Computed values

## Y-Ag-Al compound YAgAl [P6̄m2], (112̄0) surface plane, 11.4 Å film
HSE12s results
remark: doubtful: the cells may differ in a second way, such as a distortion that only some of them made, so their differences needn't come from the stated change
work function Φ: 3.81 eV